Task: estimate the r²SCAN result for the (F_O–N_O) defect complex in sinoite (Si2N2O) (Cs geometry, charge q = 0).
Answer: average distance between the defect N atom and 2 neighboring Si atoms 1.615 angstrom, average distance between the defect F atom and 2 neighboring Si atoms 1.785 angstrom and total magnetic moment (spin contribution) 0 μ_B